First-principles data

Tl2ZnF4 (space group I4/mmm); PET-MAD-S 1.6 (machine-learned potential); average volume per atom 16.7 Å^3/atom
xenon (space group P63/mmc), external pressure of 4 GPa; PET-OMat-S+D3(BJ) (machine-learned potential); average volume per atom 40.5 Å^3/atom
CsRbH2 (space group P4/mmm), +2.4% biaxial strain in the (110) plane; DFT (PBEsol); average volume per atom 24.8 Å^3/atom
MgAu2SiSe4 (space group I-42m); r2SCAN0; average volume per atom 24.3 Å^3/atom
CrNi5C2N2 (space group Cm), at 6 GPa; CHGNet 0.3.0 (machine-learned potential); average volume per atom 8.7 Å^3/atom
intermetallic Mn3Ga (space group Fm-3m); PET-OMat-S (machine-learned potential) (remark: not the ground state); average volume per atom 12.1 Å^3/atom
PbMgSSe (space group R-3m), R3m ordering, 12% unlike pairs; SevenNet-0 (machine-learned potential); average volume per atom 23.7 Å^3/atom
YAl3B2N6 (space group P3m1), external pressure of 10 GPa; DFT (PBEsol); average volume per atom 9.5 Å^3/atom
intermetallic Ca8Rh (space group Fm-3m); DFT (PBEsol); average volume per atom 37.1 Å^3/atom
intermetallic TiPtPb (space group F-43m); r2SCAN0; average volume per atom 20.3 Å^3/atom
magnesium lead hydride Mg3PbH2 (space group Cmcm); SevenNet-l3i5 (machine-learned potential) (remark: doubtful: it relaxed to a cell whose proportions differ from the given one's by over 8%); average volume per atom 16.7 Å^3/atom
titanium aluminum nitride TiAlN2 (space group Cm); MACE-MPA-0 (machine-learned potential); average volume per atom 10.6 Å^3/atom